Simulation summary

low-density a-InGaZnO4 (ρ = 5.53 g/cm³), O atom (of a hydroxyl; neighbours Ga at 1.87 Å (which has 4 O), In at 2.22 Å (6 O); H at 0.980 Å; 0.98 Å from the defect) at interstitial H (charge +1; as a hydroxyl; nearest metals Ga at 2.4 Å, In at 2.7 Å, Ga at 2.8 Å, Zn at 2.9 Å and Ga at 2.9 Å) by r2SCAN meta-GGA (remark: not checked against measurements; a learned potential made the glass; without the cell's charged background, about 0.2 eV higher per unit of positive charge; with the core hole its sign may differ) -> initial-state O 1s core-level shift (CLS) from the mean O binding energy in the defect-free film 0.84 eV, change in the atom's initial-state O 1s binding energy on introducing the defect 1.28 eV